[PBEsol+D3(BJ)] CSi (space group P3m1), -1% uniaxial strain along [1-100]: electron band mass = 0.35 m0; vs measured: unstrained CSi (α, P63mc): electron mass = 0.6 m_e (averaged effective mass)